Calculated properties

crystal, space group, case, theory, remark, result
β-InSe, P63/mmc, electrons, PBEsol on HSE06 bands, -, a-axis conductivity mass at 300 K 0.15 m₀; conductivity effective mass along the c axis at 300 K 0.11 m₀
Ca2ZnZrS5, Cmc21, -, r2SCAN, -, "position of the strongest infrared absorption band 150 cm-1; integrated IR intensity (strongest peak) 1262 km/mol; total IR intensity 5184 km/mol; ω_LO,max 366 cm-1"
BaSr2(PO4)2, #166, -, r2SCAN, -, "position of the strongest infrared absorption band 1002 cm-1; integrated IR intensity (strongest peak) 3465 km/mol; total IR intensity 7959 km/mol; ω_LO,max 1108 cm-1"
CsCN7, P212121, -, r2SCAN, -, ε_s 4.8
MgGaN (magnesium gallium nitride), #129, -, r2SCAN, without LO-TO splitting, top zone-centre optical mode 778 cm-1
Ti2Ni2GaSb (titanium nickel gallium antimonide), #122, calculated at 600 K, r2SCAN, -, a-axis phonon thermal conductivity κ_ph 6.6 W/m-K; lattice thermal conductivity κ_l in the b direction 6.6 W/m-K; c-axis phonon thermal conductivity k_ph 6.1 W/m-K
Ba3ZnSb2O9, #164, -, r2SCAN, -, average phonon frequency of the Ba atoms 115 cm-1; average phonon frequency of the Zn atoms 157 cm-1; average phonon frequency of the Sb atoms 235 cm-1; average phonon frequency of the O atoms 378 cm-1
Ti2V4O9 (titanium vanadium oxide), #165, -, r2SCAN+U and HSE06, -, "ω_LO,max 726 cm-1"
KYS2 (potassium yttrium sulfide), #166, -, r2SCAN+rVV10, -, per-axis rms displacement of K atoms from equilibrium at 298 K 0.118 angstrom; per-axis rms displacement of Y atoms from equilibrium at 298 K 0.085 angstrom; per-axis rms displacement of S atoms from equilibrium at 298 K 0.090 angstrom
Sc-Pt-In compound ScPtIn, #189, -, r2SCAN, without LO-TO splitting, top zone-centre optical mode 224 cm-1
Bi4Te3Se3, #160, -, r2SCAN and r2SCAN+rVV10, -, "ω_LO,max 166 cm-1"
NaTlO2 (sodium thallium oxide), #166, -, r2SCAN, -, volume 13.4 Å³ per atom